When CsBiVI₆ (cesium bismuth vanadium iodide) (P312, #149) is calculated with HSE06, the calculated bandgap energy is 3.03 eV.

When LaBi₃Ni₄O₁₂ (lanthanum bismuth nickel oxide) (P1, #1) is calculated with r2SCAN+U, the B/G is 2.12, the longitudinal elastic wave velocity (v_l) is 5.15 km/s, the transverse sound velocity is 2.77 km/s, the Debye sound velocity v_D is 3.09 km/s, the T_D is 404 K and the κ_L,min is 1.1 W/mK.

We ran r2SCAN on intermetallic PtAg (P6̄m2, #187) and found that its width of the hyperbolic region is 0.00 eV and its avg. Im ε_inter for λ from 800 to 2500 nm is 19.

When C4H14CoN2O6P2 (C2/c) is calculated with r2SCAN+rVV10, the number of electrons in occupied 2p states per C atom is 2.7, the centre of gravity of the occupied C 2p states with respect to the top of the valence band is -6.82 eV, the number of electrons in occupied 3p states per P atom is 1.5, the centre of gravity of the occupied P 3p states with respect to the top of the valence band is -7.00 eV, the number of electrons in occupied 2p states per O atom is 5.1 and the centre of gravity of the occupied O 2p states with respect to the top of the valence band is -4.40 eV.

We ran r2SCAN on NiIrAs (nickel iridium arsenide) (P4/nmm, #129) (remark: metallic, and in good metals electrons carry most of the heat) and found that its B/G is 3.77, its longitudinal elastic wave velocity (v_l) is 4.75 km/s, its transverse sound velocity is 2.10 km/s, its Debye sound velocity v_D is 2.37 km/s, its T_D is 298 K and its κ_L,min is 0.89 W/mK.

We ran r2SCAN+rVV10 on chromium germanium telluride (R3̄, #148) and found that its valence band edge splitting ΔE_v between spin channels is 0.07 eV and its energy of the other spin channel's band edge above the conduction band minimum is 0.17 eV.

When Sr2La3Si7 (P-62m) is calculated with r2SCAN (remark: metallic, and in good metals electrons carry most of the heat), the B/G is 2.05, the longitudinal elastic wave velocity (v_l) is 4.92 km/s, the transverse sound velocity is 2.67 km/s, the Debye sound velocity v_D is 2.98 km/s, the T_D is 304 K and the κ_L,min is 0.67 W/mK.

When CaPd₆Sb (calcium palladium antimonide) (P4/mmm, #123) is calculated with r2SCAN, the V/N is 16.6 Å3/atom.